DFT results

monoclinic Ca3PdCu(010) (P21/m), film thickness 6.3 Å
functional: hybrid DFT (HSE06)
remark: doubtful: it includes the strain energy of another functional's geometry
surface energy: 0.66 J/m²

rhombohedral Y8CSe3S4 (R-3m), neutral Y-site vacancy (next to 3 S and 3 Se), 32-atom supercell, referenced to the pure elements
functional: DFT (PBEsol)
defect formation energy: 1.61 eV

RbLiCdS2 (F222)
functional: hybrid DFT (HSE06)
lattice constant a: 4.207 Å
lattice constant c: 13.96 Å
density: 3.615 g/cm³
mean distance to the nearest neighbour: 2.759 Å
mean distance from Cd to its 4 nearest neighbours: 2.545 Å

monoclinic La2CoSiGe (Cm)
functional: DFT (r2SCAN)
volume: 22.7 Å³ per atom

Ca3InN3 (P63/m), neutral H interstitial, 28-atom cell
functional: DSH
calculated widest gap near the Fermi level: 0.784 eV
calculated gap between filled and empty levels: 0.000 eV

tetragonal Y2RuNi (P4/mmm), Hf incorporated on the Y sublattice, 1 of 16 replaced
functional: AM05
density of states within about 0.4 eV of the Fermi level: 0.508 states/eV per atom

HfTa4C5 (I4/m), (100) surface, 10.6 Å film
functional: DFT (PBEsol)
work function: 3.88 eV

InP (P42/mnm), (001) surface, 18.7 Å film
functional: hybrid DFT (HSE06)
electron affinity: 4.07 eV
lab value: InP (cubic, F-43m): electron affinity 4.4 eV

tetragonal SrCaIn2Al2Te8 (P422)
functional: M06-SX
calculated band gap: 1.63 eV

Li7TaO6 (R3), Ge substituting for Li (site 1 of 3), 1 in 14
functional: DFT (PBEsol)
net spin moment of the cell: 1.001 μB

tetragonal YRuZn2 (I4/mmm)
functional: OFR2
remark: doubtful: it includes the strain energy of another functional's geometry
energy of formation: -0.27 eV per atom

monoclinic GaAl2N3(100) (C2/m), film thickness 18.5 Å
functional: hybrid DFT (HSE06)
surface energy: 1.22 J/m²

trigonal Y3PdAg2 (P-3m1)
functional: DFT (PBEsol)
energy of formation: -0.51 eV per atom

monoclinic VNbO4(001) (P2/c), film thickness 5.0 Å
functional: DFT (r2SCAN)
largest spin moment on one atom: 1.506 μB

rhombohedral BaRh2Sb (R-3m), Ge incorporated on the Sb sublattice, 1 of 8 replaced
functional: DFT (r2SCAN)
lattice constant a: 4.490 Å
lattice constant c: 16.83 Å
mean distance from the doped site to its 6 nearest neighbours: 2.564 Å
change in volume per atom: -1.003 %

KLaIn2Cl6 (R3), neutral Cl vacancy (site 1 of 2), 30-atom cell
functional: hybrid DFT (HSE06)
calculated widest gap near the Fermi level: 2.553 eV
calculated gap between filled and empty levels: 1.038 eV
net spin moment of the cell: 1 μB
largest spin moment on one atom: 0.174 μB